First-principles data

Formula  Symmetry  Method  Calculated band gap [eV]
Y2SnSe4  C2/m  HSE  1.93
CaBiO(PO4)  P21/c  r2SCAN+rVV10  3.46
InGaSe  I4/mmm  r2SCAN+rVV10  0.00
YFeSi  P4/nmm  BEEF-vdW  0.00